Calculations on the bond scission CH3CH2OH(a) → CH2CH2OH(a) + H(a) on Ru(0001) with an ethylbenzene adlayer of 1.3 molecules/nm² (1.59 nm² cell, PhEt: ethylbenzene) with r2SCAN+rVV10//rev-vdW-DF2 (remark: the same calculation in rev-vdW-DF2 missed its lab check on clean surfaces' barriers; any barrier to entering the layer is left out) yield a saddle-point energy with respect to the gaseous reactant of -0.07 eV.